C17H12F4O (space group P-1) / HSE / computed band gap: 3.47 eV
Li2NiH6 (space group Fm-3m) / r²SCAN / computed band gap: 2.67 eV
La2Pt9Ga16 (space group Immm) / r²SCAN / computed band gap: 0.00 eV
Na2Cu2Se3 (space group C2/m) / HSE / computed band gap: 0.00 eV